Compound & Case & Functional & Remark & Calculated band gap of the slab (before the kick) [eV] \\
\hline
initially bare amorphous HfO₂, with O replaced by 2 F at 7.5 per nm² & recoil ejection of HfF from the surface, kick along the outward normal to the group HfF as a whole, which has 6 Hf-F bonds to the surface and whose Hf lies 1.82 Å below the highest atom, 1.19 nm² cell at 0 K & r2SCAN & a learned potential made the glass; on a coarse k-mesh that may miss the band edges & 4.57 \\